First-principles data

compound, case, functional, remark, ¹⁷O quadrupolar coupling constant C_Q [MHz], electric field gradient asymmetry parameter
"InGaZnO4 (amorphous, quench rate = 270 K/ps)", "O atom (bonded to 1 In, 1 Ga and 2 Zn; 3.25 Å from the defect) at interstitial H (charge -1; as H on metal; nearest metals In at 1.9 Å, In at 1.9 Å, Zn at 2.9 Å, Ga at 3.1 Å and Zn at 3.7 Å)", DFT (r2SCAN), such values missed their lab check; a learned potential made the glass; usually not the lowest form at this charge, 2.63, 0.31